Computed values

PBEsol predicts that TiRe (space group Pm-3m) has an energy of formation of -0.4 eV/atom. PBEsol predicts that As2 O2 Se1 (space group #139) has an energy of formation of -0.6 eV/atom. HSE06 predicts that N2 Ni1 Pt1 Sr4 Zn2 (space group #139) has an energy of formation of -0.3 eV/atom. HSE06 predicts that Ge1 Sn1 (space group #36) (remark: doubtful: it includes the strain energy of another functional's geometry) has an energy of formation of 0.4 eV/atom. HSE06 predicts that Cr3FeAl4 (space group P4/mmm) (remark: not the ground state; doubtful) has an energy of formation of -0.1 eV/atom. HSE06 predicts that Ba1 Cu1 Ga1 Si2 (space group #119) has an energy of formation of -0.3 eV/atom. BLYP gives La2 Ru2 Zn1 (space group #71) (remark: doubtful: it includes the strain energy of another functional's geometry) an energy of formation of -0.4 eV/atom. rVV10 predicts that Br3 H2 I1 Sc2 (space group #156) has an energy of formation of -1.5 eV/atom.